{"formula": "elementary step MoF6* → MoF5* + F* on the Si termination of tetragonal MoSi2(112) at 4.8 nm⁻² I precoverage", "case": "slab cell with a surface area of 1.24 nm²", "xc": "RPBE//rev-vdW-DF2", "remark": "the surface itself rearranges; the layer rearranges into a higher form than its reference, and a lower one may exist; any barrier to entering the layer is left out", "E_TS relative to the gas-phase reactant [eV]": 0.65}